Simulation summary

Ag6Cu [R-3, No. 148], (11-20) slab, film 11.2 angstroms in thickness by HSE12 (remark: doubtful: it includes the strain energy of another functional's geometry) → specific surface energy 1.0 J/m^2
CsCl-type BeCu, (1 1 0) slab, film 3.8 angstroms in thickness by GGA-PBEsol → specific surface energy 2.0 J/m^2
magnesium acetylide [P4_2/mnm, No. 136], (1 1 0) slab, film 5.5 angstroms in thickness by GGA-PBEsol → specific surface energy 0.8 J/m^2
MgCd2Se3 [P-3m1], (10-10) surface, 10.3 Å film by GGA-PBEsol → specific surface energy 0.7 J/m^2
UPO4Cl [Cmcm, No. 63], (0 0 1) slab, film 7.0 angstroms in thickness by MS-PBEl (remark: doubtful: it includes the strain energy of another functional's geometry) → specific surface energy 0.3 J/m^2
TiRhCu2 [I4/mmm, No. 139], (1 0 0) slab, film 7.1 angstroms in thickness by WC → specific surface energy 2.5 J/m^2
CsGaBiH [P3m1, No. 156], (11-20) slab, film 13.6 angstroms in thickness by DFT-LDA (remark: doubtful: it includes the strain energy of another functional's geometry) → specific surface energy 0.4 J/m^2
Ni6In2N [Fm-3m], (111) surface, 8.7 Å film by r²SCAN+rVV10 → specific surface energy 1.6 J/m^2
K2SnBr4 [C2/m, No. 12], (1 0 0) slab, film 6.2 angstroms in thickness by r²SCAN → specific surface energy 0.2 J/m^2
C11b Zr2Cu, (1 1 0) slab, film 4.5 angstroms in thickness by PET-MAD-S 1.6 (machine-learned potential) → specific surface energy 1.8 J/m^2
MoPt2Cu [P4/mmm], (110) surface, 5.8 Å film by EAM (force field) → specific surface energy 2.3 J/m^2
MnSe [P63mc], (10-10) surface, 14.3 Å film by GGA-PBEsol (remark: not the ground state) → specific surface energy 0.4 J/m^2
TiPtNiZn [I-4m2], (100) surface, 3.8 Å film by WC (remark: doubtful: it includes the strain energy of another functional's geometry) → specific surface energy 2.3 J/m^2
CaMnRuSi2 [I-4m2], (100) surface, 6.0 Å film by HISS (remark: doubtful: it includes the strain energy of another functional's geometry) → specific surface energy 1.6 J/m^2
Ca3Mg4 [P6_3/m, No. 176], (0001) slab, film 8.2 angstroms in thickness by GGA-PBEsol → specific surface energy 0.6 J/m^2
Zr6C2N [P4_2/mnm, No. 136], (1 0 0) slab, film 10.8 angstroms in thickness by r²SCAN → specific surface energy 2.4 J/m^2
Sr4Ag [Fdd2, No. 43], (0 1 0) slab, film 11.3 angstroms in thickness by DFT-LDA (remark: doubtful: it includes the strain energy of another functional's geometry) → specific surface energy 0.5 J/m^2
PdAuNiSn2 [P3m1, No. 156], (11-20) slab, film 8.7 angstroms in thickness by DFT-LDA (remark: doubtful: it includes the strain energy of another functional's geometry) → specific surface energy 1.3 J/m^2
Hf2Co2Au [P4/mbm, No. 127], (1 0 0) slab, film 6.9 angstroms in thickness by DFT-LDA (remark: doubtful: it includes the strain energy of another functional's geometry) → specific surface energy 2.6 J/m^2
Zr2N2O [I4/mmm], (100) surface, 12.0 Å film by HSE → specific surface energy 1.1 J/m^2
Y5PdCu4 [P4/mmm], (110) surface, 9.7 Å film by GGA-PBEsol → specific surface energy 1.2 J/m^2
InGaAsSb [P222_1, No. 17], (1 1 0) slab, film 8.6 angstroms in thickness by r²SCAN → specific surface energy 0.5 J/m^2
TiPd4 [I4/m, No. 87], (0 0 1) slab, film 3.8 angstroms in thickness by HSE (remark: doubtful: it includes the strain energy of another functional's geometry) → specific surface energy 1.6 J/m^2
LiAuS2 [C2/m], (100) surface, 16.8 Å film by SCAN (remark: doubtful: it includes the strain energy of another functional's geometry) → specific surface energy 0.2 J/m^2